Simulation summary

The reaction Si-C + H2 → Si-H + H-C of one molecule with one Si-C bond in amorphous SiOC (9 at.% C, no H, modeled as Si42C10O64) (at one 1.92 Å bond picked as typical, with the attacked Si bonded to 2 O and 2 C, and the leaving C to 4 Si at angles of 100°, 110° and 113° to the bond, before the molecule comes) was studied in r²SCAN+rVV10 (remark: the glass is a bond-switching model), where its Bader charge of the attacked Si equals 3.01 e and its Bader charge of the leaving C equals -2.66 e.
a vacuum-separated HfO2 (110) slab containing 8 cation planes and constructed from the non-centrosymmetric orthorhombic structure (space group Pca2_1) (polar axis ∥ c, 3 O_ads (peroxide)/36 Å² on each face) was studied in r²SCAN+rVV10 (remark: not checked against measurements), where its surface energy (mean of both faces, relative to the crystal and free O2 at 0 K) equals 2.5 J/m2, its energy relative to the bulk monoclinic (P21/c) phase and free O2 at 0 K equals 770.2 meV per cation, its energy of the crystal that it was cut from relative to the bulk monoclinic (P21/c) phase equals 44.8 meV per cation, its energy change from the bare film (per O added as a peroxide, taking up O2, negative if favorable) equals 0.361 eV, its magnitude of the difference between its faces' vacuum levels equals 0.45 eV and its change in ionisation energy from the bare film (from the bulk band edge, mean of both faces) equals 2.24 eV.